With r2SCAN+D3(BJ), we obtain for HfZrPtS6 [P3m1] an average electron effective mass of 0.65 m₀.